Calculated properties

Calculations on La2AsSb (P4/mmm) with PET-OMat-S (machine-learned potential) yield an E<sub>form</sub> of -1.4 eV per atom. Calculations on TaCaBa<sub>2</sub>O<sub>6</sub> (C2/m, #12) with HSE06 (remark: doubtful: it includes the strain energy of another functional's geometry) yield an E<sub>form</sub> of -2.8 eV per atom. With PBEsol, we obtain for C14 Zn<sub>2</sub>Ti (P6<sub>3</sub>/mmc, #194) an E<sub>form</sub> of -0.2 eV per atom. Calculations on V3Mo2Sn (Cmmm) with SCAN (remark: doubtful: it includes the strain energy of another functional's geometry) yield an E<sub>form</sub> of -0.1 eV per atom. With PBEsol, we obtain for Ti3Pt5Ag4 (Cm) an E<sub>form</sub> of -0.3 eV per atom. With MACE-MPA-0 (machine-learned potential), we obtain for W2NiIr3Co2 (Pm) an E<sub>form</sub> of -0.2 eV per atom. With LDA, we obtain for TiCuGe (I4/mmm, #139) an E<sub>form</sub> of -0.5 eV per atom. With r2SCAN, we obtain for TiZr<sub>2</sub>N (P6<sub>3</sub>/mmc, #194) an E<sub>form</sub> of -0.9 eV per atom. With HSE06, we obtain for In<sub>2</sub>Cs<sub>2</sub>As<sub>2</sub>O (C2/m, #12) an E<sub>form</sub> of -0.8 eV per atom. Calculations on SrCa5V4O14 (Amm2) with HSE06 (remark: doubtful: it includes the strain energy of another functional's geometry) yield an E<sub>form</sub> of -2.8 eV per atom. Calculations on Al<sub>15</sub>Ag<sub>2</sub>NiTi<sub>3</sub> (Cm, #8) with rev-vdW-DF2 (remark: doubtful: it includes the strain energy of another functional's geometry) yield an E<sub>form</sub> of -0.1 eV per atom. Calculations on In3NP2 (Imm2) with HSE06 (remark: doubtful: it includes the strain energy of another functional's geometry) yield an E<sub>form</sub> of -0.1 eV per atom. Calculations on Sr2Pb4O4Br3Cl (P1) with r2SCAN+rVV10 yield an E<sub>form</sub> of -1.9 eV per atom. Calculations on BaSrSn<sub>2</sub>N<sub>4</sub> (I-4) with AM05 yield an E<sub>form</sub> of -0.3 eV per atom. Calculations on Pd<sub>6</sub>TiY (Pmm2, #25) with LDA (remark: doubtful: it includes the strain energy of another functional's geometry) yield an E<sub>form</sub> of -0.7 eV per atom. Calculations on TiZrI<sub>4</sub> (Cm, #8) with MACE-MPA-0+D3(BJ) (machine-learned potential) yield an E<sub>form</sub> of -1.1 eV per atom. Calculations on a sheet of BiSbSeTe<sub>2</sub> (R-3m, #166) (1-layer-thick film) with rVV10 yield an E<sub>form</sub> of -0.2 eV per atom. Calculations on Hf2Ta4NbC7 (I4mm) with TPSS (remark: doubtful: it includes the strain energy of another functional's geometry) yield an E<sub>form</sub> of -0.8 eV per atom. Calculations on AlGa<sub>6</sub>N<sub>7</sub> (R3m, #160) with mBEEF (remark: doubtful: it includes the strain energy of another functional's geometry) yield an E<sub>form</sub> of -0.7 eV per atom. With HSE06, we obtain for Ag<sub>3</sub>K<sub>3</sub>Sb<sub>2</sub> (R-3m, #166) an E<sub>form</sub> of -0.4 eV per atom. Calculations on Zn<sub>2</sub>AgBa (R3m, #160) with HSE06 (remark: doubtful: it includes the strain energy of another functional's geometry) yield an E<sub>form</sub> of -0.2 eV per atom. With PET-OMat-S (machine-learned potential), we obtain for In<sub>3</sub>PdZr<sub>12</sub> (P4/mmm, #123) an E<sub>form</sub> of -0.2 eV per atom. Calculations on MgCaSb (I4/mmm, #139) with r2SCAN+SOC (remark: doubtful: it includes the strain energy of another functional's geometry) yield an E<sub>form</sub> of -0.9 eV per atom. Calculations on MoNi5 (F-43m) with LDA (remark: doubtful: it includes the strain energy of another functional's geometry) yield an E<sub>form</sub> of 0.0 eV per atom.